Calculated properties

Calculations on intermetallic Sc₂Au₄Cd₃ (P3̄m1, trigonal) with PET-MAD-S 1.6 (machine-learned potential) yield a ΔE_f of -0.53 eV per atom.
Calculations on C5F3BrOS (P21/c) with r2SCAN+D3(BJ) (remark: doubtful: it relaxed to a cell whose proportions differ from the given one's by over 8%) yield a ΔE_f of -0.67 eV per atom.
Calculations on ordered SnS₀.₂₅Se₀.₅Te₀.₂₅ (I4̄m2, tetragonal) with PET-MAD-S 1.6 (machine-learned potential) yield a ΔE_f of -0.35 eV per atom.
Calculations on Ga5Sb3N7As (P3m1) with r²SCAN (remark: doubtful: it includes the strain energy of another functional's geometry) yield a ΔE_f of 0.07 eV per atom.
With TM, we obtain for BiSb5Se6Te3 (P3m1) (remark: doubtful: it includes the strain energy of another functional's geometry) a ΔE_f of -0.22 eV per atom.
With PET-OMat-S (machine-learned potential), we obtain for ordered Mg₀.₅Hg₀.₅SnSe₂ (Imma, orthorhombic) (62% unlike-species pairs, Imma ordering) a ΔE_f of -0.50 eV per atom.
With r²SCAN, we obtain for Ge₄Sn₂S₃Te₃ (P3m1, trigonal) a ΔE_f of -0.13 eV per atom.
With r²SCAN, we obtain for Ba2CdS3 (P-3m1) a ΔE_f of -1.79 eV per atom.
Calculations on ZrHf₂S (zirconium hafnium sulfide) (Cmcm, orthorhombic) with GGA-PBEsol yield a ΔE_f of -0.86 eV per atom.
Calculations on ZnHfN₂ (zinc hafnium nitride) (P3m1, trigonal) with GGA-PBEsol yield a ΔE_f of -1.13 eV per atom.
With GGA-PBEsol, we obtain for intermetallic TiTaAl₆ (C2/m, monoclinic) a ΔE_f of -0.37 eV per atom.
Calculations on WSnS4 (Pmmn) with r2SCAN+D3(BJ) yield a ΔE_f of -0.43 eV per atom.
Calculations on WTiMoS₆ (tungsten titanium molybdenum sulfide) (P3m1, trigonal) with MS0 (remark: doubtful: it includes the strain energy of another functional's geometry) yield a ΔE_f of -0.93 eV per atom.
Calculations on Fe2Rh3Ge (P-3m1) with SevenNet-l3i5 (machine-learned potential) yield a ΔE_f of -0.29 eV per atom.
With r²SCAN, we obtain for MgAg₂MnO₄ (magnesium silver manganese oxide) (P2/m, monoclinic) a ΔE_f of -1.64 eV per atom.
With PET-OMat-S (machine-learned potential), we obtain for intermetallic W₄CoAl₃ (Cm, monoclinic) a ΔE_f of 0.02 eV per atom.
With PET-OMat-S (machine-learned potential), we obtain for LiSeAsS (Cm, monoclinic) a ΔE_f of -0.60 eV per atom.
Calculations on Cu2SiTe3 (Cm) with optB88-vdW (remark: doubtful: it includes the strain energy of another functional's geometry) yield a ΔE_f of 0.02 eV per atom.
With r²SCAN, we obtain for ordered Hf₀.₅ZrTi₀.₅N (Amm2, orthorhombic) a ΔE_f of -1.40 eV per atom.
With r2SCAN+SOC, we obtain for SrRh₂S₆ (strontium rhodium sulfide) (P3̄1m, trigonal) a ΔE_f of -0.63 eV per atom.
With vdW-DF, we obtain for Pb₄CdS₃Se₂ (R3m, rhombohedral) (remark: doubtful: it includes the strain energy of another functional's geometry) a ΔE_f of -0.68 eV per atom.
Calculations on ordered Mg₀.₅Cd₀.₅Pd₂Ga (P4/mmm, tetragonal) with DFT-LDA (remark: doubtful: it includes the strain energy of another functional's geometry) yield a ΔE_f of -0.60 eV per atom.
With rev-vdW-DF2, we obtain for PbSnTe2 (P1) a ΔE_f of -0.31 eV per atom.
With PET-OMat-S (machine-learned potential), we obtain for Ba₃Pd₂P₄ (barium palladium phosphide) (C2/m, monoclinic) a ΔE_f of -0.92 eV per atom.